Q: What does PBEsol give for SrTiO3 in its perovskite form ((110) film at +1% biaxial strain, space group Cc, pseudocubic axes a ≤ b) (remark: not checked against measurements; omits the quantum motion that keeps real SrTiO3 non-polar)?
A: The mean polar displacement of Ti along a is 0.044 Å, the mean polar displacement of Ti along b is 0.044 Å and the mean polar displacement of Ti along c is 0.098 Å.

Q: What does r²SCAN give for a Zn atom (bonded to 4 O; 3.49 Å from the defect) at an O vacancy (charge 0; the missing O was bonded to 1 In, 1 Ga and 1 Zn; nearest metals Zn at 1.5 Å, Ga at 1.7 Å, In at 2.1 Å, Ga at 2.9 Å and Zn at 3.5 Å) in amorphous InGaZnO_x (In/Ga/Zn molar ratio 2/1/1) (remark: such values missed their lab check; a learned potential made the glass)?
A: The quadrupole coupling C_Q of ⁶⁷Zn is 22.5 MHz and the field-gradient asymmetry η is 0.31.

Q: What does harmonic transition-state theory on r²SCAN+rVV10//rev-vdW-DF2 give for the reaction Si(CH3)3(N(C(CH3)(NCH3))(CH3))* → Me-amd* + Si(CH3)3* on Cu(111) (Me-amd: N,N'-dimethylacetamidinate) (remark: the same calculation in rev-vdW-DF2 missed its lab check on barriers)?
A: The log10 of the forward rate constant in s⁻¹ (200 °C) is -1.2, the log10 of the forward rate constant in s⁻¹ (300 °C) is 1.1, the log10 of the forward rate constant in s⁻¹ (400 °C) is 2.6, the log10 of the backward rate constant in s⁻¹ (300 °C, per site at unit coverages) is -2.1 and the log10 of the reaction probability per collision from the gas (300 °C) is -7.5.

Task: estimate the HSE06 result for germanium dangling bond with two Ge neighbors and one O neighbor, near the interface between Ge(001) and Al2O3 (0.3 Å into the Ge from interface 2, the lower (001) face of Ge against Al2O3, total charge 0, reaction: Ge• + H2 → Ge-H + H) (remark: one path at one site in one model; the released atom ends up bonded, not free; an end point may not be fully relaxed; more than one step, with one saddle converged; the path dips below its start; not checked against measurements).
Answer: forward barrier 0.94 eV

Task: estimate the rev-vdW-DF2 result for Mo(NH2)(HI)I2/β-Mo2N(001) (mixed Mo/N termination) (remark: close to its periodic image, so may depend on the cell's size; some starts fell apart, so it may be short-lived).
Answer: shortest bond from adsorbate Mo to surface N 2.17 Å, shortest bond from adsorbate Mo to surface Mo 2.27 Å, shortest bond from adsorbate I to surface Mo 2.87 Å, shortest bond from adsorbate N to surface Mo 2.14 Å, longest Mo-I bond length within the adsorbate 3.10 Å and I-H bond length within the adsorbate 1.77 Å

Q: What does B2GP-PLYP-D3(BJ)//ωB97X-D3(BJ) give for the gas-phase dissociation n-C3F7OCH3 → n-C3F7 + OCH3 (parent molecule: heptafluoropropyl methyl ether) (remark: not checked against measurements)?
A: The bond dissociation energy at 0 K is 4.18 eV.

Task: estimate the ωB97M-V//ωB97X-D3(BJ) result for dissociative electron attachment to gas-phase CoCl3 yielding CoCl2⁻ + Cl (remark: not checked against measurements).
Answer: thermochemical threshold energy at 0 K -0.92 eV

Q: What does r²SCAN+rVV10 give for an inhibitor layer of hexamethyldisilazane (bound by SiMe3(NHSiMe3) + H* → SiC3H9* + SiC3H11N) on OH-terminated amorphous Al2O3 (7.2 OH nm⁻²) (1.11 nm² cell) (remark: this method missed its lab check on layers' densities and losses; one patch of a glass that a learned potential made; the slab has a lower form; this layer may not form)?
A: The saturation coverage (until sites run out or further molecules gain over 0.5 eV less than the first) is 2.7 molecules per nm².

Task: estimate the ωB97M-V//ωB97X-D3(BJ) result for Cl⁻ production by DEA to gas-phase GeCl3(NiPr2) with GeCl2(NiPr2) as the neutral fragment (remark: not checked against measurements).
Answer: thermochemical threshold energy at 0 K 0.22 eV

Q: What does r²SCAN with HSE06 band edges + a polaron self-interaction correction give for a bromine substitutional on oxygen (Br_O) in ordered Hf0.5Zr0.5O2 [Cmmm, No. 65] (on the 4g site with 1 Hf + 2 Zr neighbours at a mean 2.10 Å, in the growth that favours it most, with chemical potentials relative to the elements of -1.94 eV for Br and -5.3 eV for O) (remark: the host itself is unstable; the chemical potentials are unsure; not converged with the cell's size; not checked against measurements)?
A: The formation energy with Fermi level at valence band top (charge 0) is 3.61 eV.

Task: estimate the r²SCAN with HSE06 band edges result for a titanium substitutional on lithium (Ti_Li) in ferroelectric lithium tantalate (remark: this method missed its lab check on levels).
Answer: zero phonon line (hole capture at charge +2) 3.89 eV, relaxation energy (hole capture at charge +2) 1.02 eV, mean phonon energy (hole capture at charge +2) 75 meV, lower bound on the Huang Rhys factor (hole capture at charge +2) 13.7, classical barrier to nonradiative capture (hole capture at charge +2) 2.02 eV and emission width at 300 K (hole capture at charge +2) 0.69 eV

Q: What does PBE0-D3(BJ)//ωB97X-D3(BJ) give for Br⁻ production by DEA to gas-phase CHClBr2 with CHClBr as the neutral fragment (remark: not checked against measurements)?
A: The thermochemical threshold energy at 0 K is -0.81 eV.

Q: What does LDA give for tetragonal (P42/nmc) ZrO2 with uncompensated vacancies on 3.12% of the O sites (clamped to the polar phase's (111) plane at +2% biaxial strain, in its own lowest orientation, Zr32O62 cell) (remark: not checked against measurements)?
A: The shortest edge of the pseudocubic cell is 5.061 Å, the middle edge of the pseudocubic cell is 5.062 Å and the longest edge of the pseudocubic cell is 5.160 Å.

Task: estimate the LAK on r²SCAN geometries result for InP (F-43m) at 6.25% Ge occupancy of the P site (1.2×10²¹ Ge atoms per cm³) (periodic array of neutral dopants, at the undoped r2SCAN+rVV10 lattice, no spin-orbit coupling) (remark: not checked against measurements).
Answer: dopant scattering potential for holes (rms matrix element times cell volume, between states 0.76 Å⁻¹ apart and 0.25 eV from the band edge) 170 eV Å³

Q: What does LAK on r²SCAN geometries give for a Ga atom (bonded to 5 O; to 4 O without the defect; 2.53 Å from the defect) (the lower in coupling of 2 such) at interstitial H (charge -1; as a hydroxyl; nearest metals Ga at 2.5 Å, Ga at 2.5 Å, Ga at 2.8 Å, Ga at 2.9 Å and In at 3.0 Å) in InGaZnO4 with an amorphous structure (remark: such values missed their lab check; a learned potential made the glass; metals trap two of the electrons, and in HSE06 such forms are almost never as stable as charge +1; includes a lasting rearrangement of the glass)?
A: The quadrupole coupling C_Q of ⁷¹Ga is 11.5 MHz.

Task: estimate the CCSD(T)//ωB97X-D3(BJ) result for the gas-phase dissociative electron attachment e⁻ + SiEt(NMe2) → SiEt⁻ + NMe2 (remark: not checked against measurements).
Answer: thermochemical threshold energy at 0 K 3.16 eV